Computed values

| crystal | case | theory | remark | reaction energy for Ge doping that consumes rutile GeO2 and yields monoclinic ZrO2 [eV per Ge] |
|---|---|---|---|---|
| a free-standing (001) film of 6 cation layers cut from antipolar orthorhombic (Pbca) ZrO2 | indexed on a 10.1 × 5.3 × 5.1 Å cell, bare, doped with 1 Ge for Zr per 53 Å² cell, dopants in the outermost cation layer | one-shot HSE06 on r2SCAN+rVV10 orbitals and geometries | not checked against measurements | -0.373 |